DFT results

| Formula | Space group | expt. | Functional | Remark | Formation energy [eV per atom] |
|---|---|---|---|---|---|
| ScAlN2 | Pmmn | - | WC | doubtful: it includes the strain energy of another functional's geometry | -1.65 |
| Ca2La2Rh | No. 123 | - | r2SCAN+rVV10 | - | -0.30 |
| Mg2PbSiP4 | No. 82 | - | r2SCAN meta-GGA | - | -0.37 |
| ZnInGaHfN4 | No. 6 | - | PET-OMAD-S (machine-learned potential) | - | -0.59 |
| Ba2O5I | No. 5 | - | DFT (PBEsol) | - | -1.75 |
| Sc2SeP | No. 166 | - | DFT-LDA | - | -1.80 |
| Pb4F4I3Br | I4mm | - | rVV10 | - | -1.80 |
| TiVIr2O8 | No. 71 | - | DFT-LDA | doubtful: it includes the strain energy of another functional's geometry | -2.18 |
| Ga5PBi3Sb | No. 160 | - | r2SCAN+SOC | - | -0.07 |
| Bi3AsSe3Te3 | R3m | - | rVV10 | - | -0.24 |
| SrGeCl | R-3m | - | HSE06 hybrid DFT | - | -1.53 |
| barytocalcite Ba0.5Ca0.5CO3 | - | - | r2SCAN meta-GGA | - | -2.47 |
| ordered In0.8Ga0.2P0.2As0.8 | No. 160 | - | r2SCAN meta-GGA | - | -0.39 |
| LaRh2Zn3 | P6/mmm | - | DFT-LDA | doubtful: it includes the strain energy of another functional's geometry | -0.49 |
| ordered InSn0.5Ge0.5Te3 | No. 157 | - | HSE06+D3(BJ) | - | -0.23 |
| CuInSn | No. 131 | - | HSE06 hybrid DFT | - | -0.01 |
| BAl3P3Sb | Amm2 | - | PET-OMat-S (machine-learned potential) | - | -0.32 |
| ordered Hf0.5Ti1.5N | No. 74 | - | vdW-DF3-opt2 | - | -1.44 |
| Ba2YAgO4 | No. 123 | - | r2SCAN meta-GGA | - | -2.67 |
| MoAl | Pmma | - | r2SCAN meta-GGA | - | -0.14 |
| Sc2TiZnN | P4/mmm | - | DFT-LDA | doubtful: it includes the strain energy of another functional's geometry | -1.10 |
| Mg2Ga | No. 189 | Mg2Ga (P-62c): formation enthalpy -27.2 kJ/mol, or -0.0941 eV/atom (derived from measured fusion and liquid mixing enthalpies, fusion and mixing calorimetry) | r2SCAN meta-GGA | - | -0.16 |
| NbRu5Al4 | No. 123 | - | PET-OMat-S (machine-learned potential) | - | -0.59 |
| Ge2Sn3 | R3m | - | PET-MAD-S 1.6 (machine-learned potential) | - | 0.04 |